r2SCAN gives ThHfAs [I4/mmm, No. 139] a V/N of 23.6 Å3/atom. r²SCAN+rVV10 predicts that Nb2CSe2 [R-3m] has a V/N of 17.2 Å3/atom. PBE predicts that CsAu5Sn4 [P-3m1, No. 164] has a V/N of 28.6 Å3/atom. r²SCAN+rVV10 predicts that Ca4Bi2Te [Cc, No. 9] has a V/N of 31.1 Å3/atom. r2SCAN predicts that PbCdF4 [P2/c, No. 13] has a V/N of 15.9 Å3/atom. r²SCAN+rVV10 predicts that PbBiReO7 [R-3, No. 148] has a V/N of 16.2 Å3/atom. r²SCAN+rVV10 gives Ta5Si2Sb [I4/mcm] a V/N of 16.7 Å3/atom. r2SCAN predicts that HfAs2 [Pnma, No. 62] has a V/N of 18.8 Å3/atom.